PaTe3 in P21/m / the free ion's multiplets / μ_eff (free f ion, 300 K): 2.5 Bohr magnetons